DFT results

- amorphous Ga-Zn oxide (Ga:Zn = 5:1), Ga atom (neighbours O at 1.78, 1.83, 1.87 and 1.91 Å; nearest metal Ga at 3.12 Å; 2.39 Å from the defect) at interstitial H (charge +1; as a hydroxyl; nearest metals Ga at 2.4 Å, Ga at 2.5 Å, Ga at 2.5 Å, Zn at 3.0 Å and Ga at 3.1 Å): r2SCAN ΔSCF (remark: not checked against measurements; a learned potential made the glass; without the cell's charged background, about 0.2 eV higher per unit of positive charge) E_B(Ga 2p) − ⟨E_B(Ga 2p, defect-free film)⟩ 0.33 eV
- a-InGaO (In:Ga = 1:5), Ga atom (neighbours O at 1.84, 1.85, 1.86 and 1.88 Å; nearest metal Ga at 3.16 Å; 2.27 Å from the defect) at an O vacancy (charge +2; the missing O was bonded to 1 In and 2 Ga; nearest metals Ga at 1.9 Å, In at 2.2 Å, Ga at 2.3 Å, Ga at 3.2 Å and Ga at 3.3 Å): HSE06 ΔSCF on r2SCAN geometries (remark: not checked against measurements; a learned potential made the glass; without the cell's charged background, about 0.2 eV higher per unit of positive charge) E_B(Ga 2p) − ⟨E_B(Ga 2p, defect-free film)⟩ 0.65 eV